Calculated properties

[r2SCAN+rVV10 with HSE06 band edges] ordered Mg0.75Cd0.25Te (space group No. 215), La atom occupying a Cd lattice site, ordered alloy, at the chemical-potential limit that minimizes the defect formation energy, μ_La = -3.14 eV and μ_Cd = 0 eV referenced to the elements (remark: not checked against measurements): formation energy E_f of the defect with charge +1 for a Fermi level at the top of the valence band = 0.05 eV, formation energy E_f of the defect with charge -1 for a Fermi level at the top of the valence band = 5.78 eV, formation energy for E_F in the middle of the band gap = 1.42 eV
[r2SCAN+rVV10 with HSE06 band edges] α-Bi2Te3, interstitial N, under the most favourable growth conditions for the dopant, Δμ_N = -1.03 eV relative to the elemental phase (remark: a lower state may be missing; the defect may not keep this charge in a larger cell; not checked against measurements): formation energy E_f of the defect with charge +4 for a Fermi level at the top of the valence band = 4.43 eV, formation energy E_f of the defect with charge +2 for a Fermi level at the top of the valence band = 4.14 eV